Calculated properties

Crystal & Case & Functional & Remark & Result \\
\hline
B/P co-doped amorphous silica (3 B and 2 P per 14 Si, Si$_{28}$B$_6$P$_4$O$_{75}$ supercell) & reaction B-O + CH3OH → B-OCH3 + H-O of one molecule with one B-O bond, one 1.37 Å bond selected for a low-lying TS, attacked B [3 O], leaving O [1 B, 1 Si], angle 125° to the bond, reactant complex & r2SCAN+rVV10 & the glass is a bond-switching model & Bader charge on the attacked B atom 2.43 e; Bader effective charge of the departing O atom -1.63 e; atoms-in-molecules (AIM) net charge of the molecule's oxygen -1.24 e; QTAIM charge of the transferred H atom 0.66 e \\
amorphous SiBCN with 8 at.% H (Si$_{28}$B$_{24}$N$_{54}$C$_8$H$_{10}$ model) & reaction B-N + CH3OH → B-OCH3 + H-N of one molecule with one B-N bond, at one 1.44 Å bond picked as typical, with the attacked B bonded to 2 N and 1 C, and the leaving N to 2 B and 1 Si at angles of 117° and 121° to the bond, in the product & r2SCAN+rVV10 & the glass is a bond-switching model; the attacked bond doesn't fully break & Bader charge on the attacked B atom 2.24 e; Bader effective charge of the departing N atom -2.00 e; atoms-in-molecules (AIM) net charge of the molecule's oxygen -1.37 e; QTAIM charge of the transferred H atom 0.45 e \\